Calculated properties

Au₄BSi [C2/m] was studied in DFT (r2SCAN), where its average DOS within approximately ±0.2 eV of the Fermi level equals 0.263 states/eV per atom.
Ni3Cd [I4/mmm] was studied in DFT-LDA, where its average DOS within approximately ±0.2 eV of the Fermi level equals 1.228 states/eV per atom, its spin polarization near the Fermi level equals -47.10 % and its maximum local spin moment equals 0.323 μ_B.
Ga [Pa3̄] was studied in hybrid DFT (HSE06) (remark: doubtful), where its average DOS within approximately ±0.2 eV of the Fermi level equals 0.348 states/eV per atom.
Fe₄RhGa₅ [P4/mmm] was studied in OFR2, where its average DOS within approximately ±0.2 eV of the Fermi level equals 0.867 states/eV per atom, its spin polarization near the Fermi level equals -65.71 % and its maximum local spin moment equals 0.980 μ_B.